Simulation summary

r²SCAN+rVV10 predicts that the band of the O-H stretch of hydrogen-bonded OH bonded to three Al (the highest in wavenumber of 3 such; one mode per cell) at the reacting site after the step O-H* + SiMe3(NMe2) → O-SiMe3* + HNMe2 on OH-terminated α-Al$_2$O$_3$(1$\bar{1}$02) with 4.1 terminal OH nm⁻² and 4.1 bridging OH nm⁻² (simulation cell of 1.2 nm²) (remark: such values missed their lab check in r2SCAN+rVV10; the product may have lower forms; rough for a hydrogen-bonded group) has an anharmonic frequency (Morse estimate) of 2686 cm⁻¹.
r²SCAN+rVV10 predicts that the band of the O-H stretch of hydrogen-bonded OH bonded to Si (the higher in wavenumber of 2 such; one mode per cell) at the reacting site before the step In-O-H* + HfCl4 → In-O-HfCl3* + HCl (earlier: InMe3 binds at O-H and loses Me as CH4, then H2O replaces the grafted group's Me with OH, releasing CH4 (twice)) on hydroxylated α-cristobalite SiO$_2$(101) (single silanols, 4.9 OH/nm²) (simulation cell of 1.6 nm²) (remark: such values missed their lab check in r2SCAN+rVV10; rough for a hydrogen-bonded group) has an anharmonic frequency (Morse estimate) of 3148 cm⁻¹.
r²SCAN+rVV10 predicts that the band of the S-H stretch of weakly hydrogen-bonded SH bonded to Ge (mixed with the S-H stretch of SH bonded to Ge; one mode per cell) at the reacting site before the step S-H* + Hf(NMe2)4 → S-Hf(NMe2)3* + HNMe2 on Ge(100)-(2×1), with one SH and one H on each dimer, and every SH on the same side of the row (1.3 nm² cell) (remark: rough for a hydrogen-bonded group) has an anharmonic frequency (Morse estimate) of 2511 cm⁻¹.
r²SCAN+rVV10 gives the band of the antisymmetric S-H stretch of hydrogen-bonded SH2 bonded to Zn (one mode per cell) at the reacting site after the step S-H* + MoO2Cl2 → S-MoO2Cl* + HCl on zinc-blende ZnS(110), with one H2S for each top Zn, a third of them split into SH and H (1.2 nm² cell) (remark: the product may have lower forms; rough for a hydrogen-bonded group) an anharmonic frequency (Morse estimate) of 2157 cm⁻¹.
r²SCAN+rVV10 gives the band of the antisymmetric N-H stretch of weakly hydrogen-bonded NH2 bonded to Si (2 modes per cell) at the reacting site after the step N-H* + Mo(NtBu)2(NMe2)2 → N-Mo(NtBu)2(NMe2)* + HNMe2 on β-Si3N4(0001) with 6.0 NH2 and 6.0 NH per nm² (1.5 nm² cell) (remark: such values missed their lab check in r2SCAN+rVV10; the product may have lower forms; rough for a hydrogen-bonded group) an anharmonic frequency (Morse estimate) of 3437 cm⁻¹.
r²SCAN+rVV10 predicts that the band of the O-H stretch of hydrogen-bonded OH bonded to Ga and In (one mode per cell) at the reacting site before the step O-H* + O-MoO2Cl* → (O)2MoO2* + HCl (earlier: MoO2Cl2 binds at O-H and loses Cl as HCl) on amorphous InGaZnO$_4$ with 6.9 OH/nm² (simulation cell of 1.2 nm²) (remark: such values missed their lab check in r2SCAN+rVV10; one small patch, and a learned potential made the glass; rough for a hydrogen-bonded group) has an anharmonic frequency (Morse estimate) of 3115 cm⁻¹.
r²SCAN+rVV10 predicts that the band of the O-H stretch of weakly hydrogen-bonded OH bonded to Ti (2 modes per cell) on hydroxylated anatase TiO2(001), with 4.7 terminal OH per nm² (1.3 nm² cell) (remark: such values missed their lab check in r2SCAN+rVV10; the real surface's full reconstruction is left out; rough for a hydrogen-bonded group) has an anharmonic frequency (Morse estimate) of 3375 cm⁻¹.
r²SCAN+rVV10 gives the band of the O-H stretch of weakly hydrogen-bonded OH bonded to Si (2 modes per cell) at the reacting site after the step O-H* + HfCl4 → O-HfCl3* + HCl on Si$_{0.5}$Ge$_{0.5}$(100) with OH bonded to each dimer's Si and H bonded to its Ge, alternating from side to side along the dimer row (simulation cell of 1.2 nm²) (remark: one random arrangement of the alloy; the product may have lower forms; rough for a hydrogen-bonded group) an anharmonic frequency (Morse estimate) of 3566 cm⁻¹.
r²SCAN+rVV10 predicts that the band of the O-H stretch of hydrogen-bonded OH bonded to Si (the highest in wavenumber of 3 such; 3 modes per cell) at the reacting site after the step O-H* + HfCl4 → O-HfCl3* + HCl on OH/4H-SiC(0001) (1 ML, Si on-top sites) (simulation cell of 1.0 nm²) (remark: an idealized termination; the product may have lower forms; rough for a hydrogen-bonded group) has an anharmonic frequency (Morse estimate) of 3476 cm⁻¹.
r²SCAN+rVV10 predicts that the band of the O-H stretch of hydrogen-bonded OH bonded to two Hf (the higher in wavenumber of 2 such; one mode per cell) at the reacting site after the step O-H* + SiCl4 → O-SiCl3* + HCl on hydroxylated ($\bar{1}$11) surface of monoclinic HfO$_2$ with 2.3 terminal OH/nm² and 2.3 bridging OH/nm² (simulation cell of 1.3 nm²) (remark: such values missed their lab check in r2SCAN+rVV10; the product may have lower forms; rough for a hydrogen-bonded group) has an anharmonic frequency (Morse estimate) of 3197 cm⁻¹.